Computed values

rev-vdW-DF2//r2SCAN+rVV10 predicts that the reaction [C6H5S]* + Mo(CO)6 → [C6H5S]Mo(CO)5* + CO at a full inhibitor layer of benzenethiol (bound by PhSH → C6H5S* + ½ H2; 2.8 per nm²) on bare TiN(100) (1.78 nm² cell) (remark: not checked against measurements; an unconfirmed saddle; its electronic state is in doubt) has a ΔE‡ (from the adsorbed state) of 1.24 eV.
r2SCAN+rVV10 gives the reaction O-H* + Cu(hfac)2 → O-Cu(hfac)* + Hhfac (Cu(hfac)2 = bis(hexafluoroacetylacetonato)copper) on amorphous SiO₂ with 4.1×10¹⁴ OH/cm² (supercell area of 2.90 nm²) (remark: this method missed its lab check on barriers; one patch of a glass that a learned potential made; the slab has a lower form) a ΔE‡ (from the adsorbed state) of 0.98 eV and a transition-state energy relative to the separated reactants of -0.43 eV.
r2SCAN+rVV10 gives the reaction Ge2H6 → Ge2H5* + H* (with the H going to the surface's O) on amorphous HfO₂ with 6.7×10¹⁴ OH/cm² (supercell area of 1.19 nm²) (remark: this method missed its lab check on barriers; one patch of a glass that a learned potential made; other bonds change too) a ΔE‡ (from the adsorbed state) of 0.65 eV and a transition-state energy relative to the separated reactants of 0.03 eV.